Calculated properties

Ti-Cu-Ga compound Ti2Cu3Ga in P4/mmm, #123, same cell size and shape as Ti2Ru3Ga by LDA → largest spin moment on one atom 0.001 μB
rubidium actinium lanthanum selenide Rb2AcLaSe4 in P2/m, #10, same cell size and shape as K2AcLaSe4 by PBEsol → lowest optical phonon at the zone centre (negative if imaginary) 45.49 cm⁻¹, mean electronic relative permittivity 5.357, long-wavelength refractive index (mean over directions) 2.314
SnB2O3Cl2 in P31m by r²SCAN → mean electronic relative permittivity 4.710, long-wavelength refractive index (mean over directions) 2.170, birefringence (extraordinary less ordinary index) -0.069
bismuth chromium indium oxide Bi2CrInO6 in R3, #146 by r²SCAN+rVV10 → net moment 0.30 μB/atom
In2P2S2Te5Se in P1, #1, under uniaxial strain of -0.5% in the [010] direction by PET-OMAD-S (machine-learned potential) → volume 30.0 Å³/atom
NbNi2 in P6/mmm, at 12 GPa by r²SCAN → lattice constant a 4.072 Å, lattice constant c 2.553 Å, density 9.527 g/cm³, mean distance to the nearest neighbour 2.418 Å, mean distance from the Ni site to its 11 nearest neighbours 2.564 Å
PMCA Cu2ZnSnS4, -2.4% (001) biaxial strain by r²SCAN → calculated band gap 0.21 eV
Mg-Ti-Sn compound Mg5TiSn2 in C222, #21 by r²SCAN → calculated band gap 0.00 eV
cesium potassium aluminum chloride Cs2KAlCl6 in Fm-3m, #225 by HSE06 → volume 30.8 Å³/atom
strontium indium lead chloride SrIn2PbCl6 in R3, #146 by PET-MAD-S 1.6 (machine-learned potential) → bulk modulus 16 GPa
InAl2GaP2Sb2 in Pm, #6, same cell size and shape as InAl2GaAs2Sb2 by PET-OMAD-S (machine-learned potential) (remark: without LO-TO splitting) → top optical phonon 390 cm-1
ZrSnSe4 in C2/m by LDA → density of states within about 0.2 eV of the Fermi level 0.280 states/eV per atom
Sr-Ca-Ag-Zn compound Sr5CaAg4Zn2 in C2/m, #12 by HSE03 → density of states within about 0.4 eV of the Fermi level 0.714 states/eV per atom
TaMo5 in Cmmm, at 5 GPa by rVV10 → density of states within about 0.2 eV of the Fermi level 0.502 states/eV per atom
Cu3Zn in P4/mmm by HSE06 → calculated band gap 0.00 eV
potassium niobium selenide KNbSe3 in R-3, #148 by PBEsol → elastic constant C13 9.26 GPa, elastic constant C33 18.60 GPa, elastic constant C44 7.19 GPa, Poisson's ratio (Hill average) 0.295, longitudinal speed of sound in a polycrystal 2.820 km/s, transverse speed of sound in a polycrystal 1.519 km/s